First-principles data

DFT (PBEsol) predicts that Ru6CoRh [Pm-3] has a V/N of 13.4 Å^3/atom.
DFT (r2SCAN) predicts that SrFeBi₂O₆ [R3] (+2% [0001] uniaxial strain) has a calculated bandgap of 0.00 eV.